When a Zn-on-B substitution in Mg3BN3 (space group P4/mmm, no. 123) (substituted fraction x = 1/8) is calculated with r2SCAN (remark: doubtful), the total magnetization of the cell is 1 μ_B. When a S-on-O substitution (site 4 of 8) in TiV2NbO8 (space group Pm, no. 6) (substituted fraction x = 1/16) is calculated with HSE06, the total magnetization of the cell is 4 μ_B and the maximum atom-resolved spin moment is 1.299 μ_B. We ran PBEsol on a neutral missing Sb atom (4-fold site) in Nb4Co5Sb5 (space group I-4, no. 82) (28-atom simulation cell) (remark: doubtful) and found that its total magnetization of the cell is 0.260 μ_B and its maximum atom-resolved spin moment is 0.034 μ_B. When Cu substituting for Mg in wolframite-type MgWO4 (space group P2/c) (12.5% Cu) is calculated with r2SCAN, the total magnetization of the cell is 1 μ_B and the maximum atom-resolved spin moment is 0.721 μ_B.